First-principles data

Crystal & Space group & Functional & Calculated density [g/cm³] & Energy relative to competing phases [meV per atom] & Density of states at the Fermi energy [per eV per atom] \\
\hline
tantalum triselenide & P2$_1$/m & optB86b-vdW & 7.96 & -47 & 0.17 \\